DFT results

Within GW (G0W0@PBE), NiAs2 in C2/c (+3% uniaxial strain along [001]) (remark: doubtful: the step to a band edge, which was taken from another method's bands, may not hold here) is found to have a computed band gap of 0.25 eV. When unstrained NiAs2 (β, rammelsbergite, marcasite type, Pnnm) is measured, the band gap is 0.05 eV (ceramic, approximate thermal gap from 400-500 K data, sintered sample, resistivity versus temperature). Within r²SCAN+D3(BJ), ordered AlSe0.5S0.5 in R3m is found to have a CBM effective mass of 0.50 m0. cadmium tin diarsenide in P-4m2 was studied in r²SCAN+D3(BJ) (remark: doubtful: it includes the strain energy of another functional's geometry), where its energy per atom referenced to the I-42d structure equals 25.44 meV/atom. Within DFT-PBEsol, Mg2CdZn3O6 in Cm (remark: doubtful) is found to have a total (electronic + ionic) dielectric constant of 8.8. SnGe in P63/mmc was studied in DFT (LDA), where its density of states within about 0.2 eV of the Fermi energy equals 0.538 states/eV per atom and its energy per atom referenced to the P3m1 structure equals 81.96 meV/atom. Within DFT-HSE06, Pr2CoTiO6 in Fm-3m (remark: doubtful: the run may have ended in a false, metastable or unconverged electronic or spin state) is found to have a magnetic moment per atom of 0.50 μ_B/atom. Within DFT-PBEsol, TbCuIn in P-62m (-2.25% biaxial strain in the (0001) plane) (remark: doubtful) is found to have a strain energy per atom of 5.804 meV/atom. Within DFT-PBE, Ba3Mn4Bi6Sb2 in Pbam is found to have a unit-cell edge length a of 10.38 Å, a lattice constant b of 22.42 Å and a unit cell dimension c of 4.122 Å.